MACE-MPA-0 (machine-learned potential) gives Y$_3$ScSi$_6$N$_8$O$_6$ (space group Cm) (remark: doubtful: the cell and its end members may not have kept one structure) an alloy formation enthalpy from the P$\bar{4}$21m parent compounds Y$_2$Si$_3$N$_4$O$_3$ and Sc$_2$Si$_3$N$_4$O$_3$ of -1.843 meV atom⁻¹.